Computed values

AgInSnTe$_{4}$ (I$\bar{4}$, No. 82) by DFT-PBEsol -> bulk modulus 28 GPa
SrLaAg2Si2 (P-3m1) by DFT-HSE06 -> bulk modulus 63 GPa
Y$_{10}$BC (C2/m, No. 12) by SevenNet-l3i5 (machine-learned potential) -> bulk modulus 45 GPa
SrCuAsF (P4/nmm, No. 129) by HSEsol -> bulk modulus 69 GPa
MgSnSeO$_{6}$ (P312, No. 149) by DFT (LDA) -> bulk modulus 135 GPa
CdPbBr$_{6}$ (R$\bar{3}$, No. 148) by SevenNet-l3i5 (machine-learned potential) -> bulk modulus 12 GPa
K$_{2}$SBr$_{6}$ (Fm$\bar{3}$m, No. 225) by DFT-PBEsol -> bulk modulus 16 GPa
Ti3Ir2AgGaAl2 (Amm2) by DFT-PBEsol -> bulk modulus 173 GPa
Cd$_{2}$Hg$_{3}$STe$_{4}$ (Cm, No. 8) by Stillinger-Weber (force field) -> bulk modulus 47 GPa
CaSr$_{4}$ (R$\bar{3}$m, No. 166) by PET-OMAD-S (machine-learned potential) -> bulk modulus 13 GPa
Mn$_{5}$FeAl$_{3}$ (Fmm2, No. 42) by DFT-PBEsol -> bulk modulus 225 GPa
Sc$_{4}$GaAs$_{5}$ (Imm2, No. 44) by PET-OMat-S (machine-learned potential) -> bulk modulus 55 GPa
LaMoN$_{3}$ (Pmc2$_{1}$, No. 26) by SevenNet-l3i5 (machine-learned potential) -> bulk modulus 86 GPa
EuGe2-type CaSi$_{2}$ (P$\bar{3}$m1, No. 164) by DFT-PBEsol -> bulk modulus 63 GPa
Be$_{2}$SnGeP$_{2}$As$_{2}$ (C2, No. 5) by DFT-PBEsol -> bulk modulus 77 GPa
LuScV$_{2}$O$_{8}$ (I$\bar{4}$, No. 82) by DFT-PBEsol -> bulk modulus 166 GPa